DFT results

Sc5Pt4Zn [P4/mmm] | PET-OMat-S (machine-learned potential) | G_VRH 40.59 GPa | VRH-averaged elastic modulus E 109.3 GPa | single-crystal elastic constant C11 159.0 GPa | single-crystal elastic constant C12 106.5 GPa | single-crystal elastic constant C13 99.04 GPa | single-crystal elastic constant C33 140.6 GPa
Fe2Ni3Pt4 [Fmm2] | PET-OMat-S (machine-learned potential) | G_VRH 82.16 GPa | VRH-averaged elastic modulus E 210.0 GPa | Γ-point frequency of the computational cell's topmost phonon branch 256.6 1/cm | Fe5Pt4–Ni5Pt4 mixing energy (I4/mmm endmembers as reference) -61.88 meV/atom | Poisson's ratio ν_H in the Hill approximation 0.278 | longitudinal wave velocity of the polycrystalline aggregate 4.254 km/s
Pb6Sn6S8Te3Se [Cm] | PET-OMAD-S (machine-learned potential) | G_VRH 24.26 GPa | VRH-averaged elastic modulus E 62.61 GPa | Γ-point frequency of the computational cell's topmost phonon branch 214.5 1/cm | Pb3Sn3S4Se2–Pb3Sn3S4Te2 mixing energy (P3m1 endmembers as reference) 2.957 meV/atom | Poisson's ratio ν_H in the Hill approximation 0.290 | longitudinal wave velocity of the polycrystalline aggregate 3.440 km/s
Al6PAs5 [Cm] | PET-OMAD-S (machine-learned potential) | G_VRH 37.04 GPa | VRH-averaged elastic modulus E 94.44 GPa | Poisson's ratio ν_H in the Hill approximation 0.275 | Vickers hardness (empirical model) 5.594 GPa | longitudinal wave velocity of the polycrystalline aggregate 5.840 km/s | isotropic aggregate V_S 3.255 km/s